Simulation summary

Crystal & Case & Functional & Remark & Result \\
\hline
amorphous InGaZnO4 & O atom (neighbours Zn at 1.90 Å (which has 3 O), Zn at 2.00 Å (4 O), Zn at 2.01 Å (4 O), In at 2.18 Å (6 O)), defect-free, quenched sample 8, 1 eV broadening, energy scale calibrated to ZnO's measured peak & LAK with a full core hole on r²SCAN geometries & not checked against measurements; a learned potential made the glass & maximum cross-section σ$_{max}$ of the 1st of 4 O K-edge absorption peaks 1.00 Mb; O K-edge absorption cross section at the 2nd of 4 peaks 1.00 Mb; O K-edge XAS peak height (absolute cross section, 3rd of 4 peaks) 0.45 Mb; O K-edge NEXAFS peak height (absolute cross section, 4th of 4 peaks) 0.40 Mb \\
amorphous In-Ga-Zn-O (In:Ga:Zn = 3:1:2) & O atom (of a hydroxyl; neighbours Zn at 2.01 Å (which has 6 O), In at 2.18 Å (5 O), In at 2.36 Å (6 O); H at 0.967 Å; 0.97 Å from the defect) at interstitial H (charge +1; as a hydroxyl; nearest metals Zn at 2.4 Å, In at 2.5 Å, Ga at 2.6 Å, Ga at 2.9 Å and In at 2.9 Å), spectrum broadened by 1 eV, photon energies calibrated using the experimental ZnO peak & LAK with a full core hole on r²SCAN geometries & not checked against measurements; a learned potential made the glass; includes a lasting rearrangement of the glass & maximum cross-section σ$_{max}$ of the 1st of 2 O K-edge absorption peaks 1.11 Mb; O K-edge absorption cross section at the 2nd of 2 peaks 0.91 Mb \\